Simulation summary

formula  space group  system  functional  remark  result
BaSrHf2O6  P4/mmm  (110) plane strained biaxially by +0.8%  PBEsol  -  CBM effective mass 0.47 m0
SnZn$_4$O$_5$  R3m, no. 160  -  PBE+D3(BJ)  doubtful: it includes the strain energy of another functional's geometry  enthalpy of formation -1.29 eV/atom
GaAl2F9  P4/mmm  -  PBEsol  -  theoretical density 3.318 g cm⁻³
VMoN2  P-6m2  -  TPSS  -  average DOS within approximately ±0.2 eV of the Fermi level 0.612 states/eV per atom